With r2SCAN, we obtain for Ti2CuSe4 (No. 12) a Fermi-level density of states of 0.53 per eV per atom.
Calculations on AlGa2Ca4 (No. 166) with r2SCAN yield a Fermi-level density of states of 0.37 per eV per atom.
Calculations on AuPd2Y8 (No. 12) with r2SCAN yield a Fermi-level density of states of 0.98 per eV per atom.
Calculations on Pd3Ca2Sb4 (No. 139) with r2SCAN yield a Fermi-level density of states of 0.41 per eV per atom.
Calculations on Co12Nd2P7 (No. 174) with r2SCAN yield a Fermi-level density of states of 0.38 per eV per atom.
Calculations on K3Ag2MnBr9 (P-3m1) with r2SCAN+U+rVV10 yield a Fermi-level density of states of 0.26 per eV per atom.
With r2SCAN, we obtain for Zn3CuPd (No. 62) a Fermi-level density of states of 0.26 per eV per atom.
Calculations on NbFe2Ge (No. 225) with r2SCAN yield a Fermi-level density of states of 0.29 per eV per atom.
Calculations on Bi2AuAs (No. 160) with r2SCAN+rVV10 yield a Fermi-level density of states of 0.38 per eV per atom.
Calculations on Hf2FePdCu2Al2 (P-4m2) with r2SCAN yield a Fermi-level density of states of 0.49 per eV per atom.
Calculations on Al6Cu3Sr2 (No. 189) with r2SCAN yield a Fermi-level density of states of 0.34 per eV per atom.
Calculations on Bi2PrLi3 (No. 164) with r2SCAN yield a Fermi-level density of states of 0.027 per eV per atom.